DFT results

Task: estimate the HSE06 result for a (100)-oriented surface of Ga3Co7 [C2/m] (11.3 Å slab) (remark: doubtful: the cells may differ in a second way, such as a distortion that only some of them made, so their differences needn't come from the stated change).
Answer: work function φ 4.46 eV

Task: estimate the r²SCAN+SOC result for a (100)-oriented surface of GaRh2YSi [P4/nmm] (6.1 Å slab).
Answer: work function φ 4.15 eV

Task: estimate the PBEsol result for a (100) film of Rh2AgSn2 (about 11 Å thick (on the ordered crystal's own axes), with Co for the outermost Rh).
Answer: work function φ 4.62 eV

Task: estimate the PBEsol result for a (100)-oriented surface of GaPd2Y [Pnma] (3.6 Å slab).
Answer: work function φ 4.21 eV

Task: estimate the HSE06 result for the (110) surface of rock-salt InAs [Fm-3m] (12.0 Å film).
Answer: work function φ 4.80 eV
When InAs (F-43m) is measured, the work function is 4.9 eV (single crystal, (110) face, cleaved facet).

Task: estimate the mBEEF result for a (11-20)-oriented surface of AlHf6N [R-3] (12.4 Å slab).
Answer: work function φ 3.66 eV

Q: What does PBEsol give for a substitutional P impurity at the Se site (site 4 of 4) in a sheet of Sn2ZrS2Se4 (sublattice concentration 1/12) (remark: doubtful)?
A: The work function φ is 6.00 eV.

Task: estimate the vdW-DF3-opt2 result for the (11-20) surface of Sc4InSnC2 [P-6m2] (5.0 Å film).
Answer: work function φ 3.60 eV

Q: What does r²SCAN give for a (10-10)-oriented surface of Ga2ZnAu2La [P-3m1] (11.4 Å slab)?
A: The work function φ is 4.41 eV.

Q: What does HSE06 give for a (100)-oriented surface of InTi3N [C2/m] (8.9 Å slab)?
A: The work function φ is 3.95 eV.

Task: estimate the PBEsol result for a (010)-oriented surface of Ag2CoSc3 [Cmmm] (13.7 Å slab).
Answer: work function φ 3.46 eV

Q: What does WC give for a (101)-oriented surface of CoLaSb2 [P4/nmm] (11.9 Å slab)?
A: The work function φ is 4.12 eV.